DFT results

| compound | case | functional | remark | result |
|---|---|---|---|---|
| free-standing (111) slab of polar orthorhombic (Pca21) Hf<sub>0.5</sub>Zr<sub>0.5</sub>O<sub>2</sub> with 2 cation layers | polar along c, alternating Hf/Zr cation planes, lateral lattice relaxed (areas as cut), bare surfaces named after the polarization direction as cut | one-shot HSE06 on r2SCAN+rVV10 orbitals and geometries | not checked against measurements; the film left that phase as it relaxed, and what it became depends on the search | surface excess energy per unit area relative to the parent crystal, averaged over both sides 0.835 J m⁻²; relative energy ΔE referenced to monoclinic P21/c bulk 657.4 meV per cation |
| free-standing (010) slab of nonpolar orthorhombic (Pbcn) ZrO<sub>2</sub> with 6 cation layers | Miller indices referred to a 5.0 × 5.6 × 5.2 Å cell, clean surface | LDA on r2SCAN+rVV10 geometries | not checked against measurements; the Pbcn crystal isn't quite a minimum; the film left that phase as it relaxed, and what it became depends on the search | surface excess energy per unit area relative to the parent crystal, averaged over both sides 1.220 J m⁻²; relative energy ΔE referenced to monoclinic P21/c bulk 529.0 meV per cation; abs(E<sub>vac</sub>(top face) − E<sub>vac</sub>(bottom face)) 0.00 eV |
| free-standing (100) slab of polar orthorhombic (Pca21) HfO<sub>2</sub> with 4 cation layers | polarization axis c, lattice free to relax in plane, areas based on the as-cleaved geometry, adsorbate-free | LDA on r2SCAN+rVV10 geometries | not checked against measurements; the film left that phase as it relaxed, and what it became depends on the search | surface excess energy per unit area relative to the parent crystal, averaged over both sides 1.330 J m⁻²; relative energy ΔE referenced to monoclinic P21/c bulk 573.0 meV per cation; abs(E<sub>vac</sub>(top face) − E<sub>vac</sub>(bottom face)) 0.00 eV |